Q: What does BEEF-vdW give for Co2AuCuN (P4/mmm, tetragonal) (remark: not the ground state)?
A: The mean atomic volume is 11.8 A^3/atom.

Task: estimate the r2SCAN result for Al2Ga2S5Se (C2, monoclinic) (+1.5% biaxial strain in the (001) plane).
Answer: mean atomic volume 18.6 A^3/atom

Q: What does PET-MAD-S 1.6 (machine-learned potential) give for MgTcF6 (R-3, rhombohedral)?
A: The minimum optical phonon frequency ω_min at the Γ point (imaginary modes negative) is 108.2 cm^-1.

Task: estimate the MACE-MPA-0 (machine-learned potential) result for Ba2PtCuSb2 (P-6m2, hexagonal).
Answer: minimum optical phonon frequency ω_min at the Γ point (imaginary modes negative) 46.81 cm^-1